amorphous In-Ga-Zn-O (In:Ga:Zn = 2:1:2), O atom (neighbours Zn at 1.96 Å (which has 4 O), In at 2.08 Å (5 O), In at 2.09 Å (6 O); 3.01 Å from the defect) at an O vacancy (charge 0; the missing O was bonded to 1 In and 2 Ga; nearest metals Ga at 1.6 Å, Ga at 1.6 Å, In at 2.7 Å, Ga at 3.2 Å and Zn at 3.3 Å), convolved with a 1 eV broadening function, energies calibrated on the observed peak of ZnO
functional: LAK with a full core hole on r2SCAN geometries
remark: such values missed their lab check; a learned potential made the glass
photon energy at which the O K-edge absorption cross section first reaches 0.25 Mb: 531.16 eV
center of mass of the O K-edge XAS spectrum between 528 and 548 eV: 538.29 eV
O K-edge XAS peak position (1st of 3 peaks): 532.3 eV
O K-edge XAS peak position (peak 2 of 3): 533.6 eV
O K-edge XANES peak position (peak 3 of 3): 537.9 eV

monoclinic ordered Sc₀.₁₂₅Al₀.₈₇₅N (Cm, #8), chromium at the aluminum position (Cr_Al), chemically ordered alloy, 2a site, 4 N neighbors, mean bond length 1.91 Å
functional: r2SCAN with HSE06 band edges
remark: this method missed its lab check on levels
zero-phonon transition energy for hole capture by the q = 0 defect: 2.77 eV
E_rel (h⁺ capture at q = 0): 0.73 eV
mean phonon energy Eph for capture of a hole by the 0 charge state: 79 meV
lower bound on the Huang–Rhys factor S for hole capture in charge state 0: 9.3
classical activation energy for non-radiative capture of a hole by the defect with charge 0: 1.41 eV
emission bandwidth at 300 K for hole capture by a center of charge 0: 0.59 eV